Computed values

compound	case	theory	remark	result
single-silanol-terminated (101) surface of α-cristobalite SiO2 with a hydroxyl density of 4.9 nm⁻²	etch step (*O)SiF2(CH3) + HF(g) + H2O(g) → *OH + H2O(g) + SiF3(CH3)(g) (HF breaking the last Si-O back bond, with H2O as the proton's relay), simulation box with 1.63 nm² in-plane area	r2SCAN+rVV10	so low a frequency is only rough	TS imag. freq. (lower limit) 76 1/cm
bare α-Al2O3(0001)	reaction Ta(NtBu)(NEt2)3 → Ta(NtBu)(NEt2)2* + NEt2* (dissociative adsorption), simulation box cross-sectional area: 1.37 nm2	r2SCAN+rVV10	so low a frequency is only rough	lower bound on the imaginary barrier frequency ω‡ 46 1/cm
H-Ge(111) surface with each top Ge atom singly terminated	etch step (*Ge)GeH2F → *GeF + GeH2(g) (GeH2 leaving), simulation box with 1.25 nm² in-plane area	r2SCAN+rVV10	the saddle covers only part of the step; so low a frequency is only rough	TS imag. freq. (lower limit) 59 1/cm